grain-boundary S in fcc Cu, S11 (113)[1-10] symmetric tilt boundary, most favorable interstitial site, 1 solute per 0.85 nm² of boundary
functional: r2SCAN meta-GGA
remark: this method missed its lab check
segregation energy from substitutional solution in bulk copper (negative when the solute is bound): 0.21 eV